According to DFT (PBEsol), Fe1 Ga1 N1 V2 (P4/mmm, tetragonal) (remark: without LO-TO splitting) has a top zone-centre optical mode of 693 cm^-1.